First-principles data

Task: estimate the DFT-PBEsol result for Os substituting for Fe in VFeIrPt (Pmmm) (1 in 8) (remark: doubtful).
Answer: electronic density of states near the Fermi level (within about 0.4 eV) 0.822 states/eV per atom, spin polarization near the Fermi level -31.57 %, total spin magnetic moment of the cell 10.15 μ_B and maximum spin magnetic moment on a single atom 2.287 μ_B

Q: What does DFT (LDA) give for a neutral Ni-on-Al antisite defect (next to 8 Al and 4 Mo) in Mo2NiAl5 (P4/mmm) (32-atom simulation cell)?
A: The electronic density of states near the Fermi level (within about 0.4 eV) is 0.753 states/eV per atom.

Q: What does DFT-r2SCAN give for a Si-for-Ga substitution in SrPtGa (P-6m2) (1 out of 8)?
A: The electronic density of states near the Fermi level (within about 0.4 eV) is 0.617 states/eV per atom.

Task: estimate the DFT (LDA) result for Cr7Ge (P4/mmm) (intermediate pair configuration).
Answer: electronic density of states near the Fermi level (within about 0.4 eV) 0.917 states/eV per atom, total spin magnetic moment of the cell 0.002 μ_B and maximum spin magnetic moment on a single atom 0.000 μ_B

Task: estimate the DFT (LDA) result for YPt5As (P4/mmm).
Answer: electronic density of states near the Fermi level (within about 0.4 eV) 0.249 states/eV per atom

Q: What does DFT-HSE06 give for a Pb-for-Si substitution (4-fold site) in CaNiSi2 (C2/c) (1 out of 16)?
A: The electronic density of states near the Fermi level (within about 0.4 eV) is 0.323 states/eV per atom.

Q: What does vdW-DF2 give for a neutral Ge monovacancy in La3RhAl3Ge2 (P31m) (27-atom simulation cell)?
A: The electronic density of states near the Fermi level (within about 0.4 eV) is 0.561 states/eV per atom.

Task: estimate the optB88-vdW result for a Ta-for-Ti substitution in Ti3Ni2Au3 (P-62m) (1 out of 9) (remark: doubtful: the average over energy may be far from the value at the Fermi level itself, and can even change the other way).
Answer: electronic density of states near the Fermi level (within about 0.4 eV) 0.946 states/eV per atom